Simulation summary

HSE06 run on HfMoN2 (Pnma, No. 62) finished: computed bandgap energy = 0.00 eV
r²SCAN+rVV10 run on Mg4ZnGa (P4/mmm, No. 123) finished: computed bandgap energy = 0.00 eV
MACE-MPA-0 (machine-learned potential) run on SrNbO3 (R-3c, No. 167), V_Nb^0, pure-element reservoirs, 40-atom supercell finished: formation energy E_f = 1.71 eV
r²SCAN run on Ba3In2Ge4 (C2/m, No. 12) finished: cell parameter a = 13.40 Å, cell length b = 4.450 Å, length of lattice vector c = 9.472 Å, ρ_calc = 5.869 g/cm³, avg. NN distance rNN = 2.908 Å, lattice angle β of the conventional cell = 111.0 °
PBEsol run on CrRu2 (C2/m, No. 12) finished: B0 = 316 GPa
r²SCAN+SOC run on Ag2Cu7 (R-3, No. 148) finished: DOS within ~0.4 eV of EF = 0.285 states/eV per atom
r²SCAN run on Zn2SiO4-V (Imma), Co substituting for Zn (site 2 of 3), 1 in 8 finished: total spin moment ms of the cell = 3.001 μ_B, maximum site-projected spin moment = 2.690 μ_B
PBEsol run on Ba2SrIn2As4 (C2/m, No. 12) finished: cell parameter a = 16.48 Å, cell length b = 4.340 Å, length of lattice vector c = 7.739 Å, ρ_calc = 5.647 g/cm³, avg. NN distance rNN = 2.843 Å, lattice angle β of the conventional cell = 108.7 °
PBEsol run on Y9In3O2 (P-3m1), Cd substituting for In (site 1 of 2), 1 in 6 finished: energy of substitution = 0.57 eV
r²SCAN run on SrAs (Immm, No. 71), (100) surface, 9.1 Å thick finished: surface energy = 0.69 J/m²
PBEsol run on TiMnSb (Pnma, No. 62), (010) surface, 7.6 Å thick (remark: doubtful) finished: net spin moment = 0.64 μ_B/atom
PBEsol run on Cs2IrFCl5 (I4mm, No. 107) finished: DOS within ~0.2 eV of EF = 0.763 states/eV per atom, spin polarisation in the vicinity of the Fermi level = -87.02 %, G_VRH = 5.79 GPa, Hill-averaged Young's modulus = 14.81 GPa, elastic tensor component C11 = 17.47 GPa, elastic tensor component C12 = 5.11 GPa
HSE06 run on Sr2Cu (I4/mcm, No. 140), (100) surface, 11.4 Å thick (remark: doubtful: the cells may differ in a second way, such as a distortion that only some of them made, so their differences needn't come from the stated change) finished: electron work function = 2.45 eV
optPBE-vdW run on In4GeS3 (Pmmn, No. 59), (001) surface, 8.5 Å thick (remark: doubtful: it includes the strain energy of another functional's geometry) finished: surface energy = 0.32 J/m²
optB88-vdW run on SiSn (C2), (100) surface, 3.8 Å film, hydrogen-capped finished: valence band maximum below the vacuum level = 5.90 eV
HSE06 run on Ir3Pt (P4/mmm), (110) surface, 7.7 Å film (remark: doubtful: it includes the strain energy of another functional's geometry) finished: surface energy = 3.04 J/m²